Calculated properties

compound; symmetry; case; method; remark; enthalpy of formation [eV per atom]
LiYTe2; P4/mmm; -; DFT-PBEsol; -; -1.23
PdCuSc2; Fm-3m; -; DFT (LDA); -; -0.60
Ca3Sn2Cu2As4; P-3m1; -; DFT (r2SCAN); -; -0.79
Ca3AgAl3Sn2; P-62m; -; PET-OMAD-S (machine-learned potential); -; -0.48
La2Ag6AlGa3; P-6m2; -; PET-OMat-S (machine-learned potential); -; -0.28
AuCu2PSe4; I-42m; -; hybrid DFT (HSE06); -; -0.18
Ge2N2O; Cc; -; r2SCAN+D3(BJ)-ATM; -; -0.65
Hg2Al; Cmmm; -; PET-MAD-S 1.6 (machine-learned potential); -; 0.24
Ga2ZnGeN4; I-4; -; DFT (r2SCAN); -; -0.48
Be3CdZn3S7; R3m; -; vdW-DF3-opt2; doubtful: it includes the strain energy of another functional's geometry; -0.94
K2NaI3; Immm; -; rSCAN; doubtful: it includes the strain energy of another functional's geometry; -1.72
NaLiCa2AsP; Pmm2; periodic 1/1 multilayer; DFT (r2SCAN); -; -1.07
RuP4; C2221; -; DFT-PBEsol; -; -0.50
Ba2CdBi2; Cmc2_1; -; SevenNet-l3i5 (machine-learned potential); -; -0.78
MgNi4Sb; F-43m; -; OFR2; doubtful: it includes the strain energy of another functional's geometry; -0.10
SrThF6; R-3; -; hybrid DFT (HSE06); -; -4.19
ScPtRhZn; I-4m2; -; SCAN+rVV10; -; -1.00
In3Ga2AlAs6; Pmm2; -; PET-OMat-S (machine-learned potential); -; -0.29
V4NbC4; I4/m; -; hybrid DFT (HSE06); -; -0.65
Cu2AlGa3O8; R-3m; -; hybrid DFT (HSE06); -; -1.76
CaMgAuAl; Cmc2_1; -; DFT (r2SCAN); -; -0.58
Mg2PtAg; P4/mmm; -; SCAN+rVV10; -; -0.64
Sr2CuAgAl4Si2; C2; -; DFT-PBEsol; doubtful: it relaxed to a cell whose proportions differ from the given one's by over 8%; -0.33
Li2TlAsBr6; R-3; -; hybrid DFT (HSE06); -; -1.08
ScRhNiCd; F-43m; -; DFT-PBEsol; -; -0.45
CrPb2; P6_222; -; DFT (r2SCAN); not the ground state; 0.33
Sr3Ti2SnO9; P-3m1; -; r2SCAN+rVV10; -; -3.20
NiPtGe; F-43m; -; DFT-PBEsol; -; -0.30
Ba2LaTaO6; R-3; -; vdW-DF-C09; doubtful: it includes the strain energy of another functional's geometry; -3.45
Mg2Nb2S7; C2/m; -; optB86b-vdW; doubtful: it includes the strain energy of another functional's geometry; -1.02
CaMg3Au4; P4/mmm; -; DFT (LDA); doubtful: it includes the strain energy of another functional's geometry; -0.64
PdPtTe10; P-1; -; hybrid DFT (HSE06); -; -0.15